Within WC, ScAlN2 in P4/mmm, tetragonal (+3.6% strain applied along the [110] axis) is found to have a computed min. direct gap of 0.613 eV.

Within GGA-PBEsol, purple plague (AuAl2) (biaxial ε∥ = +1.6%, (110) plane) (remark: without LO-TO splitting) is found to have a maximum zone-center phonon frequency (no LO-TO splitting) of 260 1/cm.

Within GGA-PBEsol, ScAgS2 in P3m1, trigonal (remark: without LO-TO splitting) is found to have a maximum zone-center phonon frequency (no LO-TO splitting) of 356 1/cm.

LiAsCl6 in R-3, rhombohedral was studied in DFT-LDA (remark: doubtful), where its electron effective mass equals 1.83 m0.

3R-CuInO2 (under 6 GPa pressure) was studied in PET-OMAD-S (machine-learned potential), where its direction-averaged lattice contribution to the thermal conductivity at 300 K equals 10.78 W/m-K, its phonon thermal conductivity κph in the plane normal to c at 300 K equals 10.30 W/m-K, its lattice thermal conductivity in the c direction at 300 K equals 11.72 W/m-K and its average lattice thermal conductivity of the isotopically pure crystal at 300 K equals 10.85 W/m-K.

Within CHGNet 0.3.0 (machine-learned potential), Cu3Au-type PdCu3 (biaxial ε∥ = +0.8%, (001) plane) is found to have a strain energy Es of 0.386 meV atom⁻¹ and a mean in-plane stress (negative in compression) of 0.561 GPa.

Within GGA-PBEsol, CaMg2N2 in P-3m1 is found to have a lowest zone-center optical phonon frequency (negative if imaginary) of 184.4 1/cm, a direction-averaged lattice contribution to the thermal conductivity at 300 K of 13.39 W/m-K, a phonon thermal conductivity κph in the plane normal to c at 300 K of 14.28 W/m-K, a lattice thermal conductivity in the c direction at 300 K of 11.60 W/m-K and an average lattice thermal conductivity of the isotopically pure crystal at 300 K of 13.72 W/m-K.

scheelite SrWO4 was studied in GGA-PBEsol, where its ρ equals 6.407 g/cm^3, its mean nearest-neighbour (NN) spacing equals 1.925 Å, its unit-cell parameter a equals 5.419 Å, its c equals 11.85 Å and its avg. NN distance at the Sr site (8 neighbors) equals 2.577 Å. Experimentally, SrWO4 (I41/a) has a density of 6.372 g/cm³ (tetragonal, X-ray) and a = 5.417, c = 11.951 Å (scheelite).